crystal; system; theory; remark; result
P42/nmc tetragonal Hf0.5Zr0.5O2, Gd on 12.5% of cation sites, compensating O vacancies on 3.12% of O sites; polar-phase (001) in-plane lattice, ε∥ = 0%, this phase in its lowest-energy epitaxial orientation, single quasirandom Hf14Zr14Gd4O62 supercell; r2SCAN meta-GGA; "not checked against measurements; the tetragonal cell is distorted, and is tetragonal only on average"; one third of the trace of the optical dielectric tensor 4.79
4H-SiC; oxygen at the carbon position next to a vacant carbon site (O_C–Va_C), 4H polytype, charge -1, spin 1/2, on the hexagonal site of C and the quasi-cubic site of C, about Cs symmetry, nucleus: Si with 3 C at 1.90 to 1.97 Å and 1 Si at 2.42 Å, 2.42 Å from the atom with the most spin, mean of 2 alike; r2SCAN on HSE06 geometries; -; Voronoi spin population of the atom 0.114 electrons
amorphous-phase InGaZnO4; O atom (bonded to 2 In and 1 Zn at 1.95 to 2.08 Å), undefected host, quenched structure no. 7; r2SCAN meta-GGA; "such values missed their lab check; a learned potential made the glass"; "¹⁷O quadrupole coupling C_Q (eQV_zz/h) 4.74 MHz; ηQ 0.67"
methylated silica glass (SiCOH) with equal numbers of methyl groups and Si atoms (simulation cell Si22C22O33H66); one He atom, guest stationary in the most stable position of one cell, its centre 2.59 Å from the nearest atom of the empty glass, nearest guest–host pair He–H at 2.62 Å; r2SCAN+rVV10; the glass is a bond-switching model; "highest harmonic eigenfrequency of the guest with the glass immobilised 110 cm^-1; 2nd highest harmonic eigenfrequency of the guest with the glass immobilised 70 cm^-1"
a-InGaZnO (In:Ga:Zn = 2:1:2); "O atom (bonded to 2 Ga and 1 Zn; 3.78 Å from the defect) at interstitial H (charge -1; as a hydroxyl; nearest metals Zn at 2.4 Å, Ga at 2.5 Å, Ga at 2.6 Å, In at 2.8 Å and Ga at 2.8 Å)"; LAK on r2SCAN geometries; "such values missed their lab check; a learned potential made the glass; the structure isn't a minimum in HSE06; it may ionize in a larger cell; metals trap two of the electrons, and in HSE06 such forms are almost never as stable as charge +1; includes a lasting rearrangement of the glass"; ¹⁷O quadrupole coupling C_Q (eQV_zz/h) 4.75 MHz
conversion of one adsorbed N2H4 to 2 adsorbed NH2 species on the molybdenum (110) surface precovered by NH at an areal density of 7.1 per nm²; supercell area of 1.12 nm²; harmonic transition-state theory on optB88-vdW//rev-vdW-DF2; "the same calculation in rev-vdW-DF2 missed its lab check on clean surfaces' barriers; the layer has a lower arrangement that the search missed; the search may have missed a lower arrangement of the layer"; "log10 of the forward rate constant in s⁻¹ at 200 °C 11.7; log10 of the forward rate constant in s⁻¹ at 300 °C 12.0; log10 of the forward rate constant in s⁻¹ at 400 °C 12.3; log10(k_rev/s⁻¹) at 300 °C, per site at unit coverages -14.1"
Pd/Si-terminated Fe2P-type Pd2Si(0001) with a flat, clean surface; cut with its top layer 1.75 Å above the next (Pd/Si) layer, termination variant 1, 145 Å² surface cell; r2SCAN meta-GGA; -; top interlayer relaxation Δd12 (negative = contraction) -10.1 %
gas-phase reaction e + ReO2F → ReOF + O⁺ + 2e; -; B2GP-PLYP-D3(BJ)//ωB97X-D3(BJ); not checked against measurements; thermochemical onset at 0 K 20.80 eV